Formula	Symmetry	System	Functional	Remark	Result
Zr3Co4Ge4	Immm	-2.4% biaxial strain in the (001) plane	DFT (r2SCAN)	-	density of states within about 0.4 eV of the Fermi energy 0.633 states/eV per atom; strain-induced change in total energy 19.67 meV per atom; mean biaxial stress (tension positive) -9.388 GPa
tetragonal Sc₂Rh₄CuPtB₂	I4/mmm	-	DFT (PBEsol)	-	density of states within about 0.4 eV of the Fermi energy 0.383 states/eV per atom; Hill shear modulus 44.63 GPa; Young's modulus E in the Hill approximation 124.8 GPa; highest phonon frequency at q = 0 for the cell used in the calculation 706.5 cm-1; Poisson's ratio (Hill) 0.398
cubic Ge₃As₄	Fd3̄m	-	DFT (PBEsol)	-	density of states within about 0.4 eV of the Fermi energy 0.566 states/eV per atom
hexagonal BaPtSn	P6̄m2	-	DFT (PBEsol)	-	density of states within about 0.4 eV of the Fermi energy 0.784 states/eV per atom
tetragonal Nb₂Se	P4/nmm	-	HSE06+D3(BJ)	-	density of states within about 0.4 eV of the Fermi energy 0.396 states/eV per atom; highest phonon frequency at q = 0 for the cell used in the calculation 286.7 cm-1
cubic Bi₃GaO	Pm3̄m	-	rMS-RPBEl	-	density of states within about 0.4 eV of the Fermi energy 0.710 states/eV per atom
FeCoPt2Ni4	C222	-	optB86b-vdW	-	density of states within about 0.4 eV of the Fermi energy 1.231 states/eV per atom; spin polarisation in the vicinity of the Fermi level -47.76 %; maximum local spin moment 2.889 Bohr magnetons
tetragonal YMn₂Al₂C	P4/mmm	-	hybrid DFT (HSE06)	doubtful: the cell isn't fully relaxed	density of states within about 0.4 eV of the Fermi energy 0.272 states/eV per atom; spin polarisation in the vicinity of the Fermi level 11.81 %; maximum local spin moment 2.934 Bohr magnetons
tetragonal Ti₆Mo₃WAl₂	I4mm	-	BEEF-vdW	-	density of states within about 0.4 eV of the Fermi energy 1.058 states/eV per atom; ΔE_mix vs. P4/mmm Ti₃Mo₂Al and P4/mmm Ti₃W₂Al 0.559 meV per atom
antiperovskite La₃AlC	-	-	hybrid DFT (HSE06)	-	density of states within about 0.4 eV of the Fermi energy 0.530 states/eV per atom; highest phonon frequency at q = 0 for the cell used in the calculation 404.0 cm-1
L12 Cu₃Al	-	-	LDA+SOC	-	density of states within about 0.4 eV of the Fermi energy 0.297 states/eV per atom
orthorhombic TaSn	Cmmm	-	WC	-	density of states within about 0.4 eV of the Fermi energy 0.538 states/eV per atom
tetragonal Hf₂Nb₂Zn	I4/mmm	-	AM05	-	density of states within about 0.4 eV of the Fermi energy 0.961 states/eV per atom
tetragonal TiPd₃Zn₂	P4/mmm	-	DFT (PBEsol)	-	density of states within about 0.4 eV of the Fermi energy 0.525 states/eV per atom; spin polarisation in the vicinity of the Fermi level 1.61 %; maximum local spin moment 0.278 Bohr magnetons
alpha-Ta₂C	-	-	DFT (r2SCAN)	-	density of states within about 0.4 eV of the Fermi energy 0.250 states/eV per atom
BaTiP2	C2/m	-	HSEsol+SOC	-	density of states within about 0.4 eV of the Fermi energy 0.181 states/eV per atom
monoclinic Mn₃FeB₄	Pm	-	PBEsol+SOC	-	density of states within about 0.4 eV of the Fermi energy 0.532 states/eV per atom; maximum local spin moment 1.983 Bohr magnetons; max. abs. orbital moment on a single atom 0.035 Bohr magnetons
Pt4AgTi3Cu2	Pmmm	-	DFT (r2SCAN)	-	density of states within about 0.4 eV of the Fermi energy 0.635 states/eV per atom; highest phonon frequency at q = 0 for the cell used in the calculation 264.6 cm-1
rhombohedral Cd₃HgSb₄As₄	R3m	-	HISS	-	density of states within about 0.4 eV of the Fermi energy 0.327 states/eV per atom
orthorhombic ordered MgAl₁.₅In₁.₅	C222	-	r2SCAN+rVV10+SOC	-	density of states within about 0.4 eV of the Fermi energy 0.368 states/eV per atom; ΔE_mix vs. I4/mmm MgIn₃ and I4/mmm MgAl₃ 74.38 meV per atom
CuS	P63mc	-2.4% biaxial strain in the (0001) plane	DFT (PBEsol)	-	density of states within about 0.4 eV of the Fermi energy 0.719 states/eV per atom; mean biaxial stress (tension positive) -2.596 GPa
hexagonal Sr₂Ag₆AlGa₃	P6̄m2	-	r2SCAN+SOC	doubtful	density of states within about 0.4 eV of the Fermi energy 0.407 states/eV per atom
monoclinic ZrPdGa	Cm	-	HISS	-	density of states within about 0.4 eV of the Fermi energy 0.429 states/eV per atom
tetragonal SrRu₂Si₂	I4/mmm	-	hybrid DFT (HSE06)	-	density of states within about 0.4 eV of the Fermi energy 0.211 states/eV per atom; highest phonon frequency at q = 0 for the cell used in the calculation 444.7 cm-1
triclinic ordered Mo₀.₅W₀.₅C	P1̄	-	DFT (r2SCAN)	-	density of states within about 0.4 eV of the Fermi energy 0.448 states/eV per atom; highest phonon frequency at q = 0 for the cell used in the calculation 656.1 cm-1; ΔE_mix vs. Cmcm WC and Cmcm MoC -5.119 meV per atom
monoclinic Zr₃Pt₆Fe₂Co	C2/m	-	DFT (LDA)	-	density of states within about 0.4 eV of the Fermi energy 0.711 states/eV per atom; spin polarisation in the vicinity of the Fermi level -65.74 %; maximum local spin moment 1.937 Bohr magnetons
triclinic Pt₂SnPdSe₈	P1̄	-	rVV10	-	density of states within about 0.4 eV of the Fermi energy 0.293 states/eV per atom; Hill shear modulus 25.61 GPa; Young's modulus E in the Hill approximation 65.69 GPa; highest phonon frequency at q = 0 for the cell used in the calculation 213.5 cm-1; ΔE_mix vs. C2/m PtPdSe₄ and C2/m PtSnSe₄ -0.296 meV per atom; Poisson's ratio (Hill) 0.283
tetragonal ZrScAg₈	P4/m	-	r2SCAN+SOC	-	density of states within about 0.4 eV of the Fermi energy 0.270 states/eV per atom; ΔE_mix vs. I4/m ZrAg₄ and I4/m ScAg₄ -9.133 meV per atom
hexagonal MnAl₂	P6/mmm	-	PBEsol+SOC	not the ground state	density of states within about 0.4 eV of the Fermi energy 0.774 states/eV per atom; maximum local spin moment 2.392 Bohr magnetons; max. abs. orbital moment on a single atom 0.019 Bohr magnetons
Ca4Ir2PdPtZn2	Cm	-	LAK	-	density of states within about 0.4 eV of the Fermi energy 0.341 states/eV per atom
tetragonal Co₄PdPt₃	I4/mmm	-	DFT (r2SCAN)	-	density of states within about 0.4 eV of the Fermi energy 0.831 states/eV per atom; spin polarisation in the vicinity of the Fermi level -65.26 %; highest phonon frequency at q = 0 for the cell used in the calculation 246.4 cm-1; maximum local spin moment 2.192 Bohr magnetons
orthorhombic Fe₉ZnCd₂	Cmmm	-	TM	doubtful: the run may have ended in a false, metastable or unconverged electronic or spin state	density of states within about 0.4 eV of the Fermi energy 1.336 states/eV per atom; spin polarisation in the vicinity of the Fermi level -27.22 %; maximum local spin moment 2.407 Bohr magnetons